DFT results

crystal & case & functional & remark & result \\
\hline
pristine wurtzite ZnO(10-10) & C atom (in C2H6N; bonded to 3 H and N; C-N 1.42 Å) of the adsorbed product of the step Hf(NMe2)4 → Hf(NMe2)3* + NMe2*, coverage 0.75 per nm² & PBEsol ΔSCF on r2SCAN+rVV10 geometries & not checked against measurements; the product may have lower forms & core-level C 1s binding-energy shift (relative to C bonded to 3 H and N in gaseous Hf(NMe2)4, a mean over 8 such atoms) -0.58 eV \\
LaCl3(10-10) & reaction LaI3* → La vacancy + LaI3(g) at a top La atom (originally bonded to 8 Cl), 1.96 nm² cell & ωB97M-V//r2SCAN+rVV10 & not checked against measurements; a state may be metastable & desorption energy of the etch product 5.53 eV \\
amorphous indium zinc oxide with an atomic In:Zn ratio of 1:2 & In atom (bonded to 6 O at 2.09 to 2.41 Å), defect-free, quenched sample 4 & r2SCAN with semicore states & such values missed their lab check, which had only other elements; a learned potential made the glass & quadrupole coupling C_Q of ¹¹⁵In 352 MHz \\
clean (-111) facet of m-HfO2 & band of the Si-O stretch of O bonded to two Hf and Si (mixed with the symmetric N-C stretch of CH3 bonded to N; one mode per cell) at the reacting site after the step SiMe2(NMe2)2 → SiMe2(NMe2)* + NMe2*, 1.3 nm² cell & rev-vdW-DF2 & not checked against measurements; the product may have lower forms & infrared intensity (per cell, field normal to the surface) 26 km/mol \\
supported rhenium cluster of 5 atoms on uncovered CoSi2(111) (Si-Co-Si trilayer-terminated) & lowest flat-lying form & r2SCAN+rVV10 & the flat form isn't level & shortest Re-Re distance within the cluster 2.42 Å; shortest distance to a surface Si atom 2.35 Å; net Bader charge on the cluster -1.33 e; net Hirshfeld spin moment on the cluster 1.1 μB; adhesion energy against the free cluster frozen in this shape (positive if bound) 21.58 eV \\
otherwise clean Si(001)-2×1 & band of the Si-H stretch of SiH bonded to two Si and Sn (one mode per cell) at the reacting site before the step H* + H* → H2(g) (at the two atoms of one dimer (Si-H and Sn-H)), 2.4 nm² cell & rev-vdW-DF2 & - & harmonic wavenumber 2084 cm-1 \\
clean Cu2O(111) surface & Si atom (in C3H7Cl2Si; bonded to C and 2 Cl, and to O of the surface) of reacted Si(nPr)Cl3 (split into C3H7Cl2Si (on Cu and O) and Cl (on Cu)), coverage 0.81 per nm² & r2SCAN on r2SCAN+rVV10 geometries & another termination may be more stable; the surface is metastable, as it has a lower form; includes a rearrangement of the slab; other products may be lower & Bader charge of Si (ground state) 2.90 e \\
amorphous InGaZnO_x (In/Ga/Zn molar ratio 2/3/1) & O atom (of a hydroxyl; neighbours Ga at 1.91 Å (which has 4 O), Ga at 1.98 Å (5 O), In at 2.50 Å (6 O); H at 0.983 Å; 0.98 Å from the defect) at interstitial H (charge +1; as a hydroxyl; nearest metals Ga at 2.4 Å, Ga at 2.5 Å, Ga at 2.8 Å, Ga at 2.8 Å and In at 3.2 Å) & r2SCAN with a full core hole & such values missed their lab check; a learned potential made the glass & shift of the onset of the O K-edge absorption (relative to the same atom without the defect) 2.47 eV; shift of the centroid of the O K-edge absorption (relative to the same atom without the defect) 1.11 eV \\
polar orthorhombic (Pca21) Hf0.25Zr0.75O2 with Ti on 3.12% of the cation sites & stress-free, one quasi-random Zr24Hf7TiO64 cell & LDA & not checked against measurements & Hill bulk modulus 223 GPa; Hill shear modulus 111 GPa \\
Pd on Ru's site in amorphous Ru37Ta37N26 & mean over sites & PBEsol on r2SCAN geometries & not checked against measurements; a learned potential made the glass; some hops end in hardly any well; only 2 sites gave a value; sites were chosen for an easy hop of the host's atom & barrier to hop into a neighbouring Ru vacancy 0.83 eV; activation energy of the vacancy hop relative to Ru's own (barrier difference less binding) -0.60 eV \\
sapphire (Al2O3) & Zr_Al–Ge_Al complex, charge +1, spin 1/2, about C3 symmetry, nucleus: Al with 6 O at 1.82 to 2.06 Å, 2.92 Å from the atom with the most spin, mean of 3 alike & r2SCAN on HSE06 geometries & this charge is never the stable one; the isotropic part lacks core polarization & isotropic ²⁷Al hyperfine coupling a -4.21 MHz; axial ²⁷Al hyperfine coupling b (A∥ = a + 2b) 0.48 MHz \\
the reaction Zn(C2H5)(acac)* → Zn(C2H5)* + acac* on Co(0001) & acac: acetylacetonate & harmonic transition-state theory on rev-vdW-DF2 & this method missed its lab check on barriers; a bond is so stretched that an adsorbate may be little more than its pieces; the path may not begin at the reactant's pose; no saddle, as the path falls straight to the products & log10 of the forward rate constant in s⁻¹ (200 °C) 12.3; log10 of the forward rate constant in s⁻¹ (300 °C) 12.2; log10 of the forward rate constant in s⁻¹ (400 °C) 12.2 \\